DFT results

Y2ZnIn, (110) film, about 8 Å thick by PBEsol (remark: doubtful) -> average DOS within approximately ±0.2 eV of the Fermi level 0.871 states/eV per atom
ULiN2 (space group I41/amd) by PBEsol+D3(BJ) -> average DOS within approximately ±0.2 eV of the Fermi level 0.771 states/eV per atom, near-EF spin polarization 95.38 %, maximum local spin moment 0.796 μ_B